Simulation summary

According to GW (G0W0 from PBEsol), CdZn2S3 (P3m1) (+2.4% biaxial strain in the (0001) plane) has a calculated band gap of 2.15 eV. According to DFT (r2SCAN), Na3PaF8 (I4/mmm) has a static dielectric constant of 6.1. At the PET-OMat-S (machine-learned potential) level, Mg2Cd2SeTe3 (Pmmm) shows a volume of 26.6 Å³/atom. According to DFT (PBEsol), CdMnSSe (R3m) (remark: not the ground state) has a volume of 19.4 Å³/atom. According to DFT (PBE), 6H-SiC (P63mc) (started as P63mc (form 1)) has a calculated band gap of 2.26 eV. Experiment gives it a band gap of 3.03 eV (6H, 300 K). According to PBE+D3(BJ), InGaAl2O6 (R3) (-2.4% biaxial strain in the (0001) plane) has a calculated band gap of 3.12 eV. At the DFT-LDA level, Sc4C2Ge (R3m) shows a volume of 17.7 Å³/atom. According to DFT (PBEsol), Mg2TiGeO6 (R3) (+0.8% uniaxial strain along [0001]) has a volume of 10.0 Å³/atom. According to rSCAN, hexagonal diamond silicon (P6_3/mmc) (+4.5% biaxial strain in the (0001) plane) has a hole mass (harmonic mean over directions) of 0.233 m_e, an energy relative to the unstrained cell of 56.09 meV/atom and a mean in-plane stress, positive in tension of 9.167 GPa. In the lab, unstrained Si (Fd-3m) shows a hole mass of 0.56 m_e (single value). At the DFT (PBEsol) level, ordered ZnS0.5Se0.5 (R3m) (+1.6% uniaxial strain along [0001], other dimensions held) (remark: without LO-TO splitting) shows a highest zone-center phonon of 290 cm-1. According to HSE06@PBE, trigonal lithium niobate (started as R3c) has a calculated smallest direct gap of 5.516 eV. When it is measured, the smallest direct gap is 4.3 eV (single crystal, 298 K, direct transition). According to DFT (r2SCAN), LuBiAl2O6 (Fm-3m) (at 6 GPa) has a calculated band gap of 3.15 eV. According to HSE06@PBE, CdI2-type magnesium bromide (-1% biaxial strain in the (0001) plane) has a calculated smallest direct gap of 5.698 eV. As measured, unstrained MgBr2 (P-3m1) has a band gap of 8.2 eV. According to r2SCAN+rVV10, a two-dimensional (2D) nanosheet of TaMo3Te8 has a density of states within about 0.2 eV of the Fermi level of 0.470 states/eV per atom. According to GW (G0W0 from PBE), cubic lead fluoride (-2.4% biaxial strain in the (001) plane) has a calculated band gap of 6.10 eV. In experiments on unstrained PbF2 (CaF2 type, Fm-3m), the band gap is 5.0 eV (approximate). At the PBE0 level, SrTiO3 (strontium titanate) (Amm2) shows a calculated band gap of 4.09 eV. Measurements on SrTiO3 (perovskite) find a band gap of 3.2 eV (approximate value). At the DFT (PBE) level, PbSiAs2 (R3m) shows a density of states within about 0.2 eV of the Fermi level of 0.500 states/eV per atom and a mean Fermi velocity of 6.254 10⁵ m/s. According to DFT (PBE), SnBi2Se2S (Imm2) (+0.5% uniaxial strain along [010]) has a volume of 27.5 Å³/atom. According to DFT (PBEsol), ordered Ti5Ge2.5Si0.5 (Amm2) (+2% biaxial strain in the (100) plane) has a density of states within about 0.4 eV of the Fermi level of 0.727 states/eV per atom, an energy relative to the unstrained cell of 13.52 meV/atom and a mean in-plane stress, positive in tension of 6.884 GPa. At the DFT (r2SCAN) level, a two-dimensional (2D) nanosheet of ZrSeTe shows a calculated band gap of 0.75 eV. At the PBE+D3(BJ) level, Na2CaH2Cl2 (P4/mmm) shows a volume of 22.3 Å³/atom. At the DFT (PBEsol) level, Ti3Mo3C4Si2 (P3m1) (-0.8% biaxial strain in the (0001) plane) shows a strain normal to the (0001) plane of 0.755 %. At the r2SCAN+rVV10 level, Sc2Ge2S5 (P-3m1) shows a formation energy of -1.30 eV/atom. At the HSE06@PBE level, defect chalcopyrite HgGa2Te4 (I-4) shows a calculated band gap of 1.38 eV.